First-principles data

- Rb5(AsO4)(ClO4)2 [R3m]: evGW0 computed band gap 6.8 eV
- AlTeBr [Pnma]: HSE06 hybrid DFT computed band gap 3.7 eV
- Th3Bi2 [I4/mmm]: r²SCAN+rVV10 computed band gap 0.0 eV
- CdSiP2 chalcopyrite: HSEsol computed band gap 1.9 eV [observed: band gap 2.2 eV (chalcopyrite, 298 K)]
- K2Ca2CuO2(CO3)2 [Cmce]: r2SCAN meta-GGA computed band gap 0.5 eV
- Y2BiS3Cl3 [Pmmn]: HSE06 hybrid DFT computed band gap 2.6 eV
- Cs2BaEuI6 [P3]: GGA-PBE computed band gap 1.2 eV
- Be4SiN4 [Cmcm]: GGA-PBE computed band gap 4.4 eV
- BaHfTe3 [Pnma]: HSE06 hybrid DFT computed band gap 0.4 eV
- BeTe [P-3m1]: HSE06 hybrid DFT computed band gap 2.6 eV [observed: BeTe (F-43m): band gap 2.8 eV (indirect)]
- NaBeP [P-6m2]: HSE06 hybrid DFT computed band gap 1.2 eV
- Mg2PCl [R-3m]: r²SCAN+rVV10 computed band gap 1.6 eV
- RbLiS [P4/nmm]: r2SCAN meta-GGA computed band gap 3.4 eV
- MnSbO4 [P-1]: HSE06 hybrid DFT computed band gap 2.8 eV
- alpha-PdCl2: HSE06 hybrid DFT computed band gap 2.3 eV
- Cs3La2Bi3 [Pmmn]: HSE06 hybrid DFT computed band gap 0.9 eV
- Na2CoI4 [I-42m]: r2SCAN meta-GGA computed band gap 2.0 eV
- K2Al2As2O7 [R-3m]: r²SCAN+rVV10 computed band gap 4.9 eV
- NaLuTe2 [R-3m]: HSE06 hybrid DFT computed band gap 1.9 eV
- LaMn2Ge2 [I4/mmm]: r²SCAN+rVV10 computed band gap 0.0 eV
- Li2ZnO2 [Fdd2]: DD-RSH-CAM with spin-orbit coupling computed band gap 6.2 eV
- Cs2TlGaTe4 [I-42m]: r2SCAN meta-GGA computed band gap 0.9 eV
- BNI [P21/c]: HSE06 hybrid DFT computed band gap 1.4 eV
- NaClO4·H2O [C2/c]: HSE06 hybrid DFT computed band gap 7.7 eV
- Li3SbO4 [Cmmm]: r2SCAN meta-GGA computed band gap 3.2 eV
- beta-CsBiS2: HSEsol computed band gap 2.3 eV [observed: band gap 1.43 eV (β, CsSbS2 type)]
- CuGaSi2As4 [I-42m]: HSE06 hybrid DFT computed band gap 0.6 eV
- Li4H2B4O9 [C2]: HSE06 hybrid DFT computed band gap 8.7 eV
- AgVWO6 [Cm]: HSE06 hybrid DFT computed band gap 2.6 eV
- Ca2TiF6 [I4/mmm]: HSE06 hybrid DFT computed band gap 3.3 eV
- ThPSe [P4/nmm]: r2SCAN meta-GGA computed band gap 0.0 eV
- KYPtSn [F-43m]: HSE06 hybrid DFT computed band gap 0.5 eV